trigonal Sn3S2Se4 (space group No. 164) was studied in r²SCAN (remark: doubtful: it includes the strain energy of another functional's geometry), where its formation energy per atom equals -0.44 eV/atom.